Calculated properties

1. KC₄O₃N₂H₄Br (space group P2₁/c): r2SCAN density 2.11 g/cm³, decomposition energy (negative if stable) 86 meV per atom, cohesion energy 4.77 eV atom⁻¹
2. Mg₂SCl₂ (space group P3̄m1): r2SCAN density 2.40 g/cm³, decomposition energy (negative if stable) 2 meV per atom, cohesion energy 3.75 eV atom⁻¹